We ran binary-encounter-Bethe (BEB) theory on Hartree-Fock orbitals with an ωB97M-V threshold on gaseous InI (name: indium monoiodide) (remark: not checked against measurements) and found that its total electron-impact ionization cross section at 10 eV is 0.460 Å², its total electron-impact ionization cross section at 12 eV is 1.88 Å², its total electron-impact ionization cross section at 15 eV is 3.92 Å², its total electron-impact ionization cross section at 20 eV is 6.33 Å², its total electron-impact ionization cross section at 30 eV is 8.69 Å² and its total electron-impact ionization cross section at 50 eV is 10.0 Å².
When gaseous AlH(NMe2)2 (name: bis(dimethylamido)hydridoaluminium) is calculated with binary-encounter-Bethe (BEB) theory on Hartree-Fock orbitals with an ωB97M-V threshold (remark: not checked against measurements), the total electron-impact ionization cross section at 10 eV is 0.427 Å², the total electron-impact ionization cross section at 12 eV is 1.07 Å², the total electron-impact ionization cross section at 15 eV is 2.68 Å², the total electron-impact ionization cross section at 20 eV is 6.68 Å², the total electron-impact ionization cross section at 30 eV is 12.7 Å² and the total electron-impact ionization cross section at 50 eV is 17.7 Å².
We ran binary-encounter-Bethe (BEB) theory on Hartree-Fock orbitals with an ωB97M-V threshold on gaseous GaCl (name: gallium monochloride) (remark: not checked against measurements) and found that its total electron-impact ionization cross section at 10 eV is 0.00143 Å², its total electron-impact ionization cross section at 12 eV is 0.337 Å², its total electron-impact ionization cross section at 15 eV is 1.41 Å², its total electron-impact ionization cross section at 20 eV is 3.10 Å², its total electron-impact ionization cross section at 30 eV is 4.99 Å² and its total electron-impact ionization cross section at 50 eV is 6.34 Å².
We ran binary-encounter-Bethe (BEB) theory on Hartree-Fock orbitals with an ωB97M-V threshold on gaseous GaF(NH2) (name: amidofluorogallium) (remark: not checked against measurements) and found that its total electron-impact ionization cross section at 10 eV is 0.0724 Å², its total electron-impact ionization cross section at 12 eV is 0.303 Å², its total electron-impact ionization cross section at 15 eV is 0.792 Å², its total electron-impact ionization cross section at 20 eV is 1.89 Å², its total electron-impact ionization cross section at 30 eV is 3.70 Å² and its total electron-impact ionization cross section at 50 eV is 5.44 Å².
We ran binary-encounter-Bethe (BEB) theory on Hartree-Fock orbitals with an ωB97M-V threshold on gaseous InH2(iPr) (name: dihydrido(isopropyl)indium) (remark: not checked against measurements) and found that its total electron-impact ionization cross section at 10 eV is 0.216 Å², its total electron-impact ionization cross section at 12 eV is 0.776 Å², its total electron-impact ionization cross section at 15 eV is 2.08 Å², its total electron-impact ionization cross section at 20 eV is 5.05 Å², its total electron-impact ionization cross section at 30 eV is 9.12 Å² and its total electron-impact ionization cross section at 50 eV is 12.5 Å².
We ran binary-encounter-Bethe (BEB) theory on Hartree-Fock orbitals with an ωB97M-V threshold on gaseous ReO2Me (name: methyldioxorhenium) (remark: not checked against measurements; Hartree-Fock's electronic state may differ from DFT's) and found that its total electron-impact ionization cross section at 10 eV is 0.0817 Å², its total electron-impact ionization cross section at 12 eV is 0.345 Å², its total electron-impact ionization cross section at 15 eV is 0.944 Å², its total electron-impact ionization cross section at 20 eV is 2.82 Å², its total electron-impact ionization cross section at 30 eV is 5.87 Å² and its total electron-impact ionization cross section at 50 eV is 8.65 Å².
When gaseous Zn(vinyl)2 (name: divinylzinc) is calculated with binary-encounter-Bethe (BEB) theory on Hartree-Fock orbitals with an ωB97M-V threshold (remark: not checked against measurements), the total electron-impact ionization cross section at 10 eV is 0.133 Å², the total electron-impact ionization cross section at 12 eV is 1.02 Å², the total electron-impact ionization cross section at 15 eV is 2.53 Å², the total electron-impact ionization cross section at 20 eV is 5.11 Å², the total electron-impact ionization cross section at 30 eV is 8.87 Å² and the total electron-impact ionization cross section at 50 eV is 12.0 Å².
When gaseous Pt(CO)2(NCMe) (name: (acetonitrile)dicarbonylplatinum) is calculated with binary-encounter-Bethe (BEB) theory on Hartree-Fock orbitals with an ωB97M-V threshold (remark: not checked against measurements; Hartree-Fock's electronic state may differ from DFT's), the total electron-impact ionization cross section at 10 eV is 0.633 Å², the total electron-impact ionization cross section at 12 eV is 1.63 Å², the total electron-impact ionization cross section at 15 eV is 3.19 Å², the total electron-impact ionization cross section at 20 eV is 6.23 Å², the total electron-impact ionization cross section at 30 eV is 11.7 Å² and the total electron-impact ionization cross section at 50 eV is 16.5 Å².
We ran binary-encounter-Bethe (BEB) theory on Hartree-Fock orbitals with an ωB97M-V threshold on gaseous CF2CFCF2 (name: pentafluoroallyl radical) (remark: not checked against measurements) and found that its total electron-impact ionization cross section at 10 eV is 0.141 Å², its total electron-impact ionization cross section at 12 eV is 0.280 Å², its total electron-impact ionization cross section at 15 eV is 0.580 Å², its total electron-impact ionization cross section at 20 eV is 1.17 Å², its total electron-impact ionization cross section at 30 eV is 3.56 Å² and its total electron-impact ionization cross section at 50 eV is 6.72 Å².
We ran binary-encounter-Bethe (BEB) theory on Hartree-Fock orbitals with an ωB97M-V threshold on gaseous ZnMe(SiH3) (name: methyl(silyl)zinc) (remark: not checked against measurements) and found that its total electron-impact ionization cross section at 10 eV is 0.171 Å², its total electron-impact ionization cross section at 12 eV is 0.616 Å², its total electron-impact ionization cross section at 15 eV is 2.00 Å², its total electron-impact ionization cross section at 20 eV is 4.53 Å², its total electron-impact ionization cross section at 30 eV is 7.85 Å² and its total electron-impact ionization cross section at 50 eV is 10.2 Å².
When gaseous NH2Br (name: bromoamine) is calculated with binary-encounter-Bethe (BEB) theory on Hartree-Fock orbitals with an ωB97M-V threshold (remark: not checked against measurements), the total electron-impact ionization cross section at 10 eV is 0.00168 Å², the total electron-impact ionization cross section at 12 eV is 0.377 Å², the total electron-impact ionization cross section at 15 eV is 1.24 Å², the total electron-impact ionization cross section at 20 eV is 2.74 Å², the total electron-impact ionization cross section at 30 eV is 4.75 Å² and the total electron-impact ionization cross section at 50 eV is 6.31 Å².
When gaseous MoBr5 (name: molybdenum pentabromide) is calculated with binary-encounter-Bethe (BEB) theory on Hartree-Fock orbitals with an ωB97M-V threshold (remark: not checked against measurements; its ionization threshold is unsure; Hartree-Fock's electronic state may differ from DFT's), the total electron-impact ionization cross section at 10 eV is 0.0885 Å², the total electron-impact ionization cross section at 12 eV is 0.827 Å², the total electron-impact ionization cross section at 15 eV is 3.94 Å², the total electron-impact ionization cross section at 20 eV is 10.0 Å², the total electron-impact ionization cross section at 30 eV is 17.1 Å² and the total electron-impact ionization cross section at 50 eV is 22.2 Å².
We ran binary-encounter-Bethe (BEB) theory on Hartree-Fock orbitals with an ωB97M-V threshold on gaseous MgI2 (name: magnesium diiodide) (remark: not checked against measurements) and found that its total electron-impact ionization cross section at 10 eV is 0.124 Å², its total electron-impact ionization cross section at 12 eV is 1.79 Å², its total electron-impact ionization cross section at 15 eV is 4.86 Å², its total electron-impact ionization cross section at 20 eV is 8.50 Å², its total electron-impact ionization cross section at 30 eV is 12.1 Å² and its total electron-impact ionization cross section at 50 eV is 13.7 Å².
When gaseous RuF2(CO)4 (name: tetracarbonyldifluororuthenium) is calculated with binary-encounter-Bethe (BEB) theory on Hartree-Fock orbitals with an ωB97M-V threshold (remark: not checked against measurements; Hartree-Fock's electronic state may differ from DFT's), the total electron-impact ionization cross section at 10 eV is 0.0117 Å², the total electron-impact ionization cross section at 12 eV is 0.164 Å², the total electron-impact ionization cross section at 15 eV is 0.638 Å², the total electron-impact ionization cross section at 20 eV is 2.44 Å², the total electron-impact ionization cross section at 30 eV is 7.39 Å² and the total electron-impact ionization cross section at 50 eV is 12.7 Å².
We ran binary-encounter-Bethe (BEB) theory on Hartree-Fock orbitals with an ωB97M-V threshold on gaseous PH2(OtBu) (name: (tert-butoxy)phosphine) (remark: not checked against measurements) and found that its total electron-impact ionization cross section at 10 eV is 0.0988 Å², its total electron-impact ionization cross section at 12 eV is 0.500 Å², its total electron-impact ionization cross section at 15 eV is 1.64 Å², its total electron-impact ionization cross section at 20 eV is 4.91 Å², its total electron-impact ionization cross section at 30 eV is 10.1 Å² and its total electron-impact ionization cross section at 50 eV is 14.5 Å².
We ran binary-encounter-Bethe (BEB) theory on Hartree-Fock orbitals with an ωB97M-V threshold on gaseous Si(allyl)Me3 (name: (allyl)trimethylsilane) (remark: not checked against measurements) and found that its total electron-impact ionization cross section at 10 eV is 0.213 Å², its total electron-impact ionization cross section at 12 eV is 0.671 Å², its total electron-impact ionization cross section at 15 eV is 2.24 Å², its total electron-impact ionization cross section at 20 eV is 6.64 Å², its total electron-impact ionization cross section at 30 eV is 13.1 Å² and its total electron-impact ionization cross section at 50 eV is 18.3 Å².
We ran binary-encounter-Bethe (BEB) theory on Hartree-Fock orbitals with an ωB97M-V threshold on gaseous AgI (name: silver monoiodide) (remark: not checked against measurements; its ionization threshold is unsure; Hartree-Fock's electronic state may differ from DFT's) and found that its total electron-impact ionization cross section at 10 eV is 0.919 Å², its total electron-impact ionization cross section at 12 eV is 2.44 Å², its total electron-impact ionization cross section at 15 eV is 4.29 Å², its total electron-impact ionization cross section at 20 eV is 6.80 Å², its total electron-impact ionization cross section at 30 eV is 9.62 Å² and its total electron-impact ionization cross section at 50 eV is 11.2 Å².
When gaseous BCl2(dmp) (name: dichloro(3-dimethylaminopropyl)borane) is calculated with binary-encounter-Bethe (BEB) theory on Hartree-Fock orbitals with an ωB97M-V threshold (remark: not checked against measurements), the total electron-impact ionization cross section at 10 eV is 0.0441 Å², the total electron-impact ionization cross section at 12 eV is 0.589 Å², the total electron-impact ionization cross section at 15 eV is 2.62 Å², the total electron-impact ionization cross section at 20 eV is 7.46 Å², the total electron-impact ionization cross section at 30 eV is 14.9 Å² and the total electron-impact ionization cross section at 50 eV is 21.2 Å².
We ran binary-encounter-Bethe (BEB) theory on Hartree-Fock orbitals with an ωB97M-V threshold on gaseous Ge(NH2)4 (name: tetraaminogermane) (remark: not checked against measurements) and found that its total electron-impact ionization cross section at 10 eV is 0.186 Å², its total electron-impact ionization cross section at 12 eV is 0.776 Å², its total electron-impact ionization cross section at 15 eV is 2.07 Å², its total electron-impact ionization cross section at 20 eV is 4.74 Å², its total electron-impact ionization cross section at 30 eV is 8.88 Å² and its total electron-impact ionization cross section at 50 eV is 12.5 Å².
We ran binary-encounter-Bethe (BEB) theory on Hartree-Fock orbitals with an ωB97M-V threshold on gaseous CoCl2(NHMe2) (name: dichloro(dimethylamine)cobalt) (remark: not checked against measurements; Hartree-Fock's electronic state may differ from DFT's) and found that its total electron-impact ionization cross section at 10 eV is 0.0728 Å², its total electron-impact ionization cross section at 12 eV is 0.493 Å², its total electron-impact ionization cross section at 15 eV is 2.31 Å², its total electron-impact ionization cross section at 20 eV is 5.77 Å², its total electron-impact ionization cross section at 30 eV is 10.9 Å² and its total electron-impact ionization cross section at 50 eV is 15.5 Å².
When gaseous Si(nPr)F2 (name: difluoro(propyl)silicon) is calculated with binary-encounter-Bethe (BEB) theory on Hartree-Fock orbitals with an ωB97M-V threshold (remark: not checked against measurements), the total electron-impact ionization cross section at 10 eV is 0.179 Å², the total electron-impact ionization cross section at 12 eV is 0.393 Å², the total electron-impact ionization cross section at 15 eV is 1.04 Å², the total electron-impact ionization cross section at 20 eV is 3.14 Å², the total electron-impact ionization cross section at 30 eV is 7.09 Å² and the total electron-impact ionization cross section at 50 eV is 10.8 Å².
When gaseous Me2C=CH2 (name: isobutene) is calculated with binary-encounter-Bethe (BEB) theory on Hartree-Fock orbitals with an ωB97M-V threshold (remark: not checked against measurements), the total electron-impact ionization cross section at 10 eV is 0.120 Å², the total electron-impact ionization cross section at 12 eV is 0.471 Å², the total electron-impact ionization cross section at 15 eV is 1.18 Å², the total electron-impact ionization cross section at 20 eV is 3.33 Å², the total electron-impact ionization cross section at 30 eV is 6.72 Å² and the total electron-impact ionization cross section at 50 eV is 9.60 Å².
We ran binary-encounter-Bethe (BEB) theory on Hartree-Fock orbitals with an ωB97M-V threshold on gaseous NI (name: nitrogen monoiodide) (remark: not checked against measurements; its ionization threshold is unsure) and found that its total electron-impact ionization cross section at 10 eV is 0.0208 Å², its total electron-impact ionization cross section at 12 eV is 0.523 Å², its total electron-impact ionization cross section at 15 eV is 1.59 Å², its total electron-impact ionization cross section at 20 eV is 3.14 Å², its total electron-impact ionization cross section at 30 eV is 5.03 Å² and its total electron-impact ionization cross section at 50 eV is 6.32 Å².
We ran binary-encounter-Bethe (BEB) theory on Hartree-Fock orbitals with an ωB97M-V threshold on gaseous GeBr2I (name: dibromoiodogermyl radical) (remark: not checked against measurements) and found that its total electron-impact ionization cross section at 10 eV is 0.154 Å², its total electron-impact ionization cross section at 12 eV is 0.932 Å², its total electron-impact ionization cross section at 15 eV is 3.75 Å², its total electron-impact ionization cross section at 20 eV is 7.99 Å², its total electron-impact ionization cross section at 30 eV is 12.8 Å² and its total electron-impact ionization cross section at 50 eV is 15.8 Å².
When gaseous SnMe3Cl (name: chlorotrimethyltin) is calculated with binary-encounter-Bethe (BEB) theory on Hartree-Fock orbitals with an ωB97M-V threshold (remark: not checked against measurements), the total electron-impact ionization cross section at 10 eV is 0.00121 Å², the total electron-impact ionization cross section at 12 eV is 0.608 Å², the total electron-impact ionization cross section at 15 eV is 2.26 Å², the total electron-impact ionization cross section at 20 eV is 6.17 Å², the total electron-impact ionization cross section at 30 eV is 11.4 Å² and the total electron-impact ionization cross section at 50 eV is 15.4 Å².
We ran binary-encounter-Bethe (BEB) theory on Hartree-Fock orbitals with an ωB97M-V threshold on gaseous SnCl2(NEtMe) (name: dichloro(ethylmethylamido)tin) (remark: not checked against measurements) and found that its total electron-impact ionization cross section at 10 eV is 0.297 Å², its total electron-impact ionization cross section at 12 eV is 0.955 Å², its total electron-impact ionization cross section at 15 eV is 3.28 Å², its total electron-impact ionization cross section at 20 eV is 7.79 Å², its total electron-impact ionization cross section at 30 eV is 14.1 Å² and its total electron-impact ionization cross section at 50 eV is 19.1 Å².
We ran binary-encounter-Bethe (BEB) theory on Hartree-Fock orbitals with an ωB97M-V threshold on gaseous Ta(NtBu)F3 (name: (tert-butylimido)trifluorotantalum) (remark: not checked against measurements; Hartree-Fock's electronic state may differ from DFT's) and found that its total electron-impact ionization cross section at 10 eV is 0.0637 Å², its total electron-impact ionization cross section at 12 eV is 0.544 Å², its total electron-impact ionization cross section at 15 eV is 1.52 Å², its total electron-impact ionization cross section at 20 eV is 4.68 Å², its total electron-impact ionization cross section at 30 eV is 10.6 Å² and its total electron-impact ionization cross section at 50 eV is 16.1 Å².
When gaseous BCl(NMe2)2 (name: chlorobis(dimethylamino)borane) is calculated with binary-encounter-Bethe (BEB) theory on Hartree-Fock orbitals with an ωB97M-V threshold (remark: not checked against measurements), the total electron-impact ionization cross section at 10 eV is 0.318 Å², the total electron-impact ionization cross section at 12 eV is 0.836 Å², the total electron-impact ionization cross section at 15 eV is 2.33 Å², the total electron-impact ionization cross section at 20 eV is 6.49 Å², the total electron-impact ionization cross section at 30 eV is 12.9 Å² and the total electron-impact ionization cross section at 50 eV is 18.6 Å².
When gaseous SiH2I (name: iodosilyl radical) is calculated with binary-encounter-Bethe (BEB) theory on Hartree-Fock orbitals with an ωB97M-V threshold (remark: not checked against measurements), the total electron-impact ionization cross section at 10 eV is 0.265 Å², the total electron-impact ionization cross section at 12 eV is 1.09 Å², the total electron-impact ionization cross section at 15 eV is 2.82 Å², the total electron-impact ionization cross section at 20 eV is 5.28 Å², the total electron-impact ionization cross section at 30 eV is 8.10 Å² and the total electron-impact ionization cross section at 50 eV is 9.57 Å².
We ran binary-encounter-Bethe (BEB) theory on Hartree-Fock orbitals with an ωB97M-V threshold on gaseous Sn(OH)(dmamp) (name: (1-dimethylamino-2-methyl-2-propoxo)(hydroxo)tin) (remark: not checked against measurements) and found that its total electron-impact ionization cross section at 10 eV is 0.424 Å², its total electron-impact ionization cross section at 12 eV is 1.08 Å², its total electron-impact ionization cross section at 15 eV is 2.96 Å², its total electron-impact ionization cross section at 20 eV is 7.90 Å², its total electron-impact ionization cross section at 30 eV is 15.7 Å² and its total electron-impact ionization cross section at 50 eV is 22.4 Å².
When gaseous BiH (name: bismuth monohydride) is calculated with binary-encounter-Bethe (BEB) theory on Hartree-Fock orbitals with an ωB97M-V threshold (remark: not checked against measurements), the total electron-impact ionization cross section at 10 eV is 0.847 Å², the total electron-impact ionization cross section at 12 eV is 1.77 Å², the total electron-impact ionization cross section at 15 eV is 3.08 Å², the total electron-impact ionization cross section at 20 eV is 4.49 Å², the total electron-impact ionization cross section at 30 eV is 5.88 Å² and the total electron-impact ionization cross section at 50 eV is 6.26 Å².
We ran binary-encounter-Bethe (BEB) theory on Hartree-Fock orbitals with an ωB97M-V threshold on gaseous In(OiPr) (name: isopropoxoindium) (remark: not checked against measurements) and found that its total electron-impact ionization cross section at 10 eV is 0.322 Å², its total electron-impact ionization cross section at 12 eV is 0.923 Å², its total electron-impact ionization cross section at 15 eV is 2.20 Å², its total electron-impact ionization cross section at 20 eV is 5.01 Å², its total electron-impact ionization cross section at 30 eV is 9.07 Å² and its total electron-impact ionization cross section at 50 eV is 12.7 Å².